First-principles data

Ba-doped polar orthorhombic HfO2 (Pca2₁) with Ba on 3.12% of cation sites and charge-compensating vacancies on 1.56% of O sites, (111) film at +1% biaxial strain, one quasi-random Hf31BaO63 cell, uniform polarization reversal through the tetragonal structure | LDA (remark: the same calculation in r2SCAN+rVV10 missed its lab check; the tetragonal structure is distorted; real films switch at far lower fields) | intrinsic coercive field for forward switching, from the steepest slope of the energy path: 19.3 MV/cm | intrinsic E_c from the steepest slope of the path (backward): 9.2 MV/cm
polar orthorhombic (Pca21) Hf0.5Zr0.5O2 with Ge on 6.25% of the cation sites, stress-free, one quasi-random Hf15Zr15Ge2O64 cell, uniform polarization reversal with the polar and spacer layers swapping roles | r2SCAN+rVV10 (remark: this method missed its lab check; another path to the same state is lower; real films switch at far lower fields) | intrinsic coercive field for forward switching, from the steepest slope of the energy path: 10.5 MV/cm | intrinsic E_c from the steepest slope of the path (backward): 10.9 MV/cm
polar Pca2₁ phase of ZrO2 with 12.5 cat.% Sc and 12.5 cat.% Ta, stress-free, one quasi-random Zr24Sc4Ta4O64 cell, uniform polarization reversal through the tetragonal structure | PBEsol (remark: the same calculation in r2SCAN+rVV10 missed its lab check; real films switch at far lower fields) | intrinsic coercive field for forward switching, from the steepest slope of the energy path: 10.5 MV/cm | intrinsic E_c from the steepest slope of the path (backward): 13.7 MV/cm
cation-deficient wurtzite GaN with 6.25% of cation sites vacant to compensate Ge on 18.8% of cation sites, stress-free, one quasi-random Ga36Ge9N48 cell, uniform polarization reversal through the layered hexagonal structure | r2SCAN (remark: the same calculation in r2SCAN+rVV10 missed its lab check; real films switch at far lower fields) | intrinsic coercive field for forward switching, from the steepest slope of the energy path: 38.2 MV/cm | intrinsic E_c from the steepest slope of the path (backward): 38.5 MV/cm
wurtzite GaN alloyed with Sc at 41.7% of the cation sites, (0001) film at 0% biaxial strain, one quasi-random Ga28Sc20N48 cell, uniform polarization reversal through the layered hexagonal structure | r2SCAN+rVV10 (remark: this method missed its lab check; real films switch at far lower fields) | intrinsic coercive field for forward switching, from the steepest slope of the energy path: 21.1 MV/cm | intrinsic E_c from the steepest slope of the path (backward): 21.1 MV/cm
HfO2 in the polar orthorhombic Pca2_1 phase, (111) film at -1% biaxial strain, uniform polarization reversal with oxygen crossing the cation planes, through Pbcm | r2SCAN+rVV10 (remark: this method missed its lab check; real films switch at far lower fields) | intrinsic coercive field for forward switching, from the steepest slope of the energy path: 17.3 MV/cm | intrinsic E_c from the steepest slope of the path (backward): 17.2 MV/cm
polar orthorhombic (Pca21) ZrO2 with Si on 3.12% of the cation sites, stress-free, one quasi-random Zr31SiO64 cell, uniform polarization reversal with oxygen crossing the cation planes, through Pbcm | r2SCAN (remark: the same calculation in r2SCAN+rVV10 missed its lab check; real films switch at far lower fields) | intrinsic coercive field for forward switching, from the steepest slope of the energy path: 17.3 MV/cm | intrinsic E_c from the steepest slope of the path (backward): 17.3 MV/cm
polar orthorhombic (Pca21) ZrO2 with In on 6.25% of the cation sites and compensating vacancies on 1.56% of the O sites, stress-free, one quasi-random Zr30In2O63 cell, uniform polarization reversal through the tetragonal structure | LDA (remark: the same calculation in r2SCAN+rVV10 missed its lab check; real films switch at far lower fields) | intrinsic coercive field for forward switching, from the steepest slope of the energy path: 7.6 MV/cm | intrinsic E_c from the steepest slope of the path (backward): 8.3 MV/cm
Sc-doped polar orthorhombic ZrO2 (Pca2₁) with Sc on 6.25% of cation sites and charge-compensating vacancies on 1.56% of O sites, (001) film at +1% biaxial strain, one quasi-random Zr30Sc2O63 cell, uniform polarization reversal through the tetragonal structure | r2SCAN (remark: the same calculation in r2SCAN+rVV10 missed its lab check; real films switch at far lower fields) | intrinsic coercive field for forward switching, from the steepest slope of the energy path: 8.4 MV/cm | intrinsic E_c from the steepest slope of the path (backward): 7.6 MV/cm
polar orthorhombic (Pca21) HfO2 with Ta on 12.5% of the cation sites and compensating vacancies on 3.12% of the cation sites, stress-free, one quasi-random Hf27Ta4O64 cell, uniform polarization reversal with oxygen crossing the cation planes, through Pbcm | r2SCAN (remark: the same calculation in r2SCAN+rVV10 missed its lab check; real films switch at far lower fields) | intrinsic coercive field for forward switching, from the steepest slope of the energy path: 20.6 MV/cm | intrinsic E_c from the steepest slope of the path (backward): 22.7 MV/cm
Mg-doped polar orthorhombic Hf0.5Zr0.5O2 (Pca2₁) with Mg on 3.12% of cation sites and charge-compensating vacancies on 1.56% of O sites, (111) film at -2% biaxial strain, one quasi-random Zr16Hf15MgO63 cell, uniform polarization reversal with oxygen crossing the cation planes, through Pbcm | r2SCAN+rVV10 (remark: this method missed its lab check; real films switch at far lower fields) | intrinsic coercive field for forward switching, from the steepest slope of the energy path: 14.7 MV/cm | intrinsic E_c from the steepest slope of the path (backward): 15.0 MV/cm
wurtzite Al0.75Sc0.25N alloyed with Ga at 50% of the cation sites, stress-free, one quasi-random Ga24Sc12Al12N48 cell, uniform polarization reversal through the layered hexagonal structure | LDA (remark: the same calculation in r2SCAN+rVV10 missed its lab check; real films switch at far lower fields) | intrinsic coercive field for forward switching, from the steepest slope of the energy path: 22.4 MV/cm | intrinsic E_c from the steepest slope of the path (backward): 22.0 MV/cm